DFT results

Calculations on CH₂CCHCCH adsorbate on Al/Cu-terminated η2-CuAl(001) slab (axes b < c < a) with RPBE//rev-vdW-DF2 (remark: the same calculation in rev-vdW-DF2 missed its lab check on binding energies) yield a harmonic Gibbs free energy of adsorption at 10 Pa and 200 °C of -0.37 eV, a harmonic Gibbs free energy of adsorption at 10 Pa and 300 °C of -0.05 eV and a harmonic Gibbs free energy of adsorption at 10 Pa and 400 °C of 0.27 eV. Calculations on an unsupported w-GaN(0001) film (P6_3mc, 7 cation layers) (2×2 surface cell, positive face with 3 OH⁻ added, negative face with 3 H⁺ added, 1 Sc replacing Ga per 35 Å² cell, located in the negative face's outermost cation layer) with LDA on r2SCAN+rVV10 geometries (remark: not checked against measurements; sensitive to the arrangement of H) yield a doping-induced change in the vacuum level difference (positive polar surface minus negative polar surface) of -0.06 eV. With transition-state theory on RPBE//r2SCAN+rVV10, we obtain for the etch step CHF3(g) → CHF2 (on 1 O) + F (on 1 Ge) (CHF3 breaking its C-F bond) on pristine rutile GeO₂(110) (simulation box with 1.07 nm² in-plane area) (remark: not checked against measurements; a lower path may exist; sensitive to the slab's thickness) a base-10 logarithm of the reaction rate in s⁻¹ per unoccupied site, starting from the gaseous reactant at 1 Torr and 25 °C of -24.9, a base-10 logarithm of the reaction rate in s⁻¹ per unoccupied site, starting from the gaseous reactant at 1 Torr and 250 °C of -13.7 and a base-10 logarithm of the reaction rate in s⁻¹ per unoccupied site, starting from the gaseous reactant at 1 Torr and 600 °C of -7.6. Calculations on a surface Hf atom (bonded to 4 F and 4 O; 2.2 Å below the adsorbate-free surface's top heavy atom) beside intact adsorbed XeF2 on fluorinated monoclinic HfO2(-111), with 18.3 F per nm² (coverage 0.76 per nm²) with r2SCAN ΔSCF on r2SCAN+rVV10 geometries (remark: its lab check passed, but had no case like this; the surface is metastable, as it has a lower form; its calibration, in a metal, may not carry over; a bond of the surface opens; less sure for a transition metal in a compound) yield a Hf 4f7/2 core ionization energy (relative to the vacuum level of the surface with no adsorbate, calibrated using one experimental peak) of 24.79 eV.